Calculated properties

Task: estimate the r2SCAN+rVV10 result for La4GeSbTe2 in P2/m, no. 10.
Answer: hyperbolic bandwidth 0.00 eV and average imaginary part of the interband relative permittivity (800–2500 nm) 3.3

Task: estimate the r2SCAN+rVV10 shifted to the HSE06 gap result for the barium bismuth copper selenide BaBiCuSe3 in P2_1/m, no. 11.
Answer: refractive index at 589 nm in a direction 29° from the a axis 3.14, index of refraction for b-polarized light (589 nm) 3.35 and RI at 589 nm (43° from the c axis) 3.46

Task: estimate the r2SCAN+rVV10 shifted to the HSE06 gap result for the cesium calcium cadmium chloride Cs4CaCd3Cl12 in Im-3m, no. 229.
Answer: long-wavelength refractive index 1.76, ion-clamped dielectric constant 3.09, n(589 nm) 1.79, V-number 37, direct optical absorption onset E_onset at 1 μm⁻¹ 4.69 eV and calculated blueshift of the absorption onset from the bandgap 0.59 eV

Q: What does r2SCAN+U+rVV10 give for Tl2CuCoO4 in Fddd?
A: The CBM effective mass is 1.20 m_e.